Computed values

When LaSbO4 in I41/a is calculated with DFT (PBEsol), the electron band mass is 0.46 mₑ.

When orthorhombic ZnCdSe2 in Pmc21 is calculated with PET-OMat-S (machine-learned potential), the atomic volume is 27 Å3/atom.

When orthorhombic SrCaMg4In2Sn2 in Amm2 is calculated with DFT (PBEsol), the atomic volume is 27 Å3/atom.

We ran hybrid DFT (HSE06) on tetragonal SrTiPt2Ga in I-4m2 (biaxial ε_∥ = -0.5%, (001) plane) and found that its density of states N(E) averaged over approximately E_F ± 0.2 eV is 0.736 states/eV per atom, its E_strain is 0.470 meV atom⁻¹ and its avg. in-plane stress (+ = tension) is -0.556 GPa.